Computed values

Within optB88-vdW//rev-vdW-DF2, the reaction Mo(CH3NCH2)* → Mo* + CH3NCH2* on Mo/Si-terminated tetragonal MoSi2(110) (remark: this method puts whole depositions too far uphill) is found to have an energy change of the surface reaction, each species adsorbed on its own of -0.02 eV.

Within r2SCAN on r2SCAN+rVV10 geometries, the reaction Si-OH + H2S → Si-SH + H2O of one molecule with one Si-OH bond in Si36O75H6 model of amorphous SiO2 with a 1:6 OH-to-Si ratio (local environment of one typical 1.61 Å bond: 4 O around the attacked Si, 1 H and 1 Si on the leaving O, whose remaining bond makes 117° with that bond) (remark: the same calculation in r2SCAN+rVV10 missed its lab check on reaction energies; the glass is a bond-switching model) is found to have a reaction energy E_rxn (w.r.t. the isolated molecule and bare glass, by-product outgassed, negative if downhill) of 0.92 eV.

Within optB88-vdW//rev-vdW-DF2, the reaction CoCp2* → Co(Cp)* + (Cp)* on Co/Si-terminated CoSi(100) (remark: this method puts whole depositions too far uphill) is found to have an energy change of the surface reaction, each species adsorbed on its own of -1.87 eV.

The etch step CHF3(g) → CHF2 (on 1 O and 2 Sr) + F (on 4 Sr and 1 Ti), with the surface's Ti-O, Sr-O and Sr-O parted (CHF3 breaking its C-F bond) on bare tetragonal SrTiO3(001), SrO-ended (1.21 nm² cell) was studied in HSE06-D3(BJ)//r2SCAN+rVV10 (remark: not checked against measurements), where its reaction energy ΔE_r from the isolated reactants to the product equals -2.97 eV.

the dissociation step *CHCHC → *C2H2 + *C on the Al-terminated (100) facet of NiAl was studied in RPBE//rev-vdW-DF2 (remark: not checked against measurements), where its energy change of the surface reaction, each species adsorbed on its own equals -0.83 eV.

Within RPBE//r2SCAN+rVV10, the reaction O-AlMeCl* + NH3 → O-AlMe(NH2)* + HCl (co-reactant's ligand exchange; following O-H* + AlMe2Cl → O-AlMeCl* + CH4; the grafted Al is bonded to one O and one OH of the surface) on (101) surface of α-cristobalite SiO2 with 4.9 Q³ silanols per nm² (in-plane supercell area of 1.63 nm²) (remark: not checked against measurements) is found to have an energy of reaction ΔE_r at the most favourable site studied (reactants and products both separated) of 0.78 eV.

the reaction MoBr4* + SiH3* → MoBr3* + SiH3Br* on Si-terminated Mo5Si3(110) was studied in optB88-vdW//rev-vdW-DF2 (remark: this method puts whole depositions too far uphill), where its energy change of the surface reaction, each species adsorbed on its own equals -1.01 eV.

Within r2SCAN+rVV10//rev-vdW-DF2, the surface reaction Al(CH3)2Cl_ads → Al(CH3)Cl_ads + CH3_ads over Rh(100) (remark: this method puts whole depositions too far uphill) is found to have an energy change of the surface reaction, each species adsorbed on its own of -0.35 eV.

SiH4* dissociation to SiH3* and H* on the Ni/Si-terminated NiSi(111) surface at a preadsorbed CH2CHCH2 coverage of 1.7 nm⁻² (in-plane cell area 1.16 nm²) was studied in r2SCAN+rVV10//rev-vdW-DF2 (remark: not checked against measurements; it may split as it lands), where its energy change of the surface reaction, each species adsorbed on its own equals -1.26 eV.

Within r2SCAN+rVV10//rev-vdW-DF2, the reaction Hf(NH2)Cp2Cl2* → Hf(HCl)Cp2(NH)Cl* on Hf/N-terminated HfN(100) (remark: this method puts whole depositions too far uphill; an adsorbate's ring lies on the surface, and has nearly left its metal) is found to have an energy change of the surface reaction, each species adsorbed on its own of 1.68 eV.

Within RPBE//r2SCAN+rVV10, the reaction F* + H* → HF(g) (recombinative desorption) at an adatom and the nearest rest atom (Ge-F and Ge-H) on otherwise clean Ge(111)-2×2 with adatoms (A = 1.66 nm² per surface cell) (remark: not checked against measurements) is found to have a reaction energy with products at infinite separation of 0.74 eV, an E_rxn, adsorbed final state, no desorption of 0.62 eV and a desorption energy of the gaseous product of 0.13 eV.

Within optB88-vdW//rev-vdW-DF2, Al(N(CH3)2)2* + ZrCl4* → Al(N(CH3)2)2Cl* + ZrCl3* on Al-terminated D0_23 ZrAl3(110) (remark: this method puts whole depositions too far uphill) is found to have an energy change of the surface reaction, each species adsorbed on its own of 0.34 eV.

Within rev-vdW-DF2//r2SCAN+rVV10, the reaction In(CH3)2* → InCH3* + CH3* (decomposition of an adsorbed fragment; the group's CH3 moves to a surface Al atom that is three or more bonds from its site, and its In atom bonds to a surface As atom that is two bonds from its site) at two bonded surface atoms (Al-CH3 and As-In(CH3)2) on AlAs (110) surface, otherwise clean (A = 1.36 nm² per surface cell) (remark: not checked against measurements) is found to have an energy change of the reaction of 0.02 eV and a reaction energy to the product at the most stable site found of -0.38 eV.

Within RPBE//rev-vdW-DF2, *SiCl2F2 → *SiCl2F + *F on the Si/Ti-terminated Ti5Si3(0001) facet (remark: not checked against measurements; the program warned about an electronic state) is found to have an energy change of the surface reaction, each species adsorbed on its own of -1.34 eV.

Within r2SCAN+rVV10//rev-vdW-DF2, *SiH2I → *SiHI + *H on the Co/Si-terminated CoSi2(110) facet (remark: not checked against measurements) is found to have an energy change of the surface reaction, each species adsorbed on its own of -0.13 eV.

Within RPBE//r2SCAN+rVV10, the etch step *RuCl2 + *Cl → RuCl3(g) (the Ru is an adatom, and takes Cl from the terrace) on RuAl(110) with 4.0 chlorine atoms per square nanometre on the terrace (surface area of 1.00 nm² per cell) (remark: not checked against measurements; its electronic state is in doubt; r2SCAN+rVV10's magnetism here may be an artefact; the open-shell product is less sure) is found to have a ΔE_rxn (to separated products) of 3.29 eV, a product desorption energy of 2.54 eV and an E_des of the product from its lowest-energy adsorbed state found of 2.84 eV.